Task: estimate the MS1 result for TaSi2C3 (I-4m2).
Answer: density of states N(E) averaged over approximately E_F ± 0.2 eV 0.355 states/eV per atom

Q: What does optB88-vdW give for the (110) face of Ca4AuZn (P4/mmm, tetragonal) (10.3-Å-thick slab) (remark: doubtful)?
A: The density of states N(E) averaged over approximately E_F ± 0.2 eV is 0.998 states/eV per atom.

Task: estimate the BLYP result for the (010) surface of Ag7Zn2Ga2 (Imm2) (17.6 Å film).
Answer: density of states N(E) averaged over approximately E_F ± 0.2 eV 0.287 states/eV per atom

Task: estimate the rev-vdW-DF2 result for ZrAgAl (P6_3/mmc, hexagonal).
Answer: density of states N(E) averaged over approximately E_F ± 0.2 eV 0.899 states/eV per atom

Q: What does r²SCAN give for the (100) face of Cu7Al3 (C2/m, monoclinic) (19.2-Å-thick slab)?
A: The density of states N(E) averaged over approximately E_F ± 0.2 eV is 0.288 states/eV per atom.

Q: What does r²SCAN give for the (110) face of FeCoPt4Ni4 (P4mm, tetragonal) (7.5-Å-thick slab)?
A: The density of states N(E) averaged over approximately E_F ± 0.2 eV is 0.919 states/eV per atom, the spin polarization ratio near the Fermi energy is -54.70 % and the largest on-site spin moment is 3.348 μB.

Task: estimate the HSE result for a slab model of the (001) surface of CuSn2 (~12 Å thick, outermost Sn replaced by Sb) (remark: doubtful).
Answer: density of states N(E) averaged over approximately E_F ± 0.2 eV 0.233 states/eV per atom

Task: estimate the HSE result for the (010) face of ZrTiTe3 (P2_1/m, monoclinic) (9.5-Å-thick slab).
Answer: density of states N(E) averaged over approximately E_F ± 0.2 eV 0.296 states/eV per atom

Q: What does r²SCAN+rVV10 give for Sc4S (R-3m, rhombohedral)?
A: The density of states N(E) averaged over approximately E_F ± 0.2 eV is 1.221 states/eV per atom.

Q: What does GGA-PBEsol give for ErTlSe2 (R-3m)?
A: The density of states N(E) averaged over approximately E_F ± 0.2 eV is 1.593 states/eV per atom, the average Fermi velocity is 0.493 10⁵ m/s, the spin polarization ratio near the Fermi energy is -90.89 % and the largest on-site spin moment is 2.688 μB.

Q: What does SCAN+rVV10 give for CaTi2Ga4 (I4/mmm, tetragonal)?
A: The density of states N(E) averaged over approximately E_F ± 0.2 eV is 0.799 states/eV per atom.

Q: What does AM05 give for the (001) surface of BaPtGa (P213) (13.6 Å film)?
A: The density of states N(E) averaged over approximately E_F ± 0.2 eV is 0.580 states/eV per atom.

Task: estimate the HISS result for the (100) face of V8Mo (I4/mmm, tetragonal) (13.4-Å-thick slab).
Answer: density of states N(E) averaged over approximately E_F ± 0.2 eV 0.819 states/eV per atom

Q: What does GGA-PBEsol give for the (001) surface of Nb3WMo8 (Immm) (9.5 Å film)?
A: The density of states N(E) averaged over approximately E_F ± 0.2 eV is 0.900 states/eV per atom.

Q: What does MS-B86bl give for LaYPS (R3m, rhombohedral)?
A: The density of states N(E) averaged over approximately E_F ± 0.2 eV is 0.335 states/eV per atom and the average Fermi velocity is 7.038 10⁵ m/s.

Task: estimate the r²SCAN+rVV10 result for the (100) face of Hf2TiCrN4 (I-4m2, tetragonal) (8.8-Å-thick slab).
Answer: density of states N(E) averaged over approximately E_F ± 0.2 eV 0.246 states/eV per atom, spin polarization ratio near the Fermi energy 1.94 % and largest on-site spin moment 3.110 μB